formula; space group; method; computed excess of the least direct gap over the band gap in TASK [eV]
Ba3In2O6 (barium indium oxide); I4/mmm, no. 139; TASK; 0.61
Sc2SnTe4; Pnma; TASK; 0.21
Rb2BaBr4; I-42d; TASK; 0.04
BaY2F8 (BYF); C2/m, no. 12; TASK; 0.09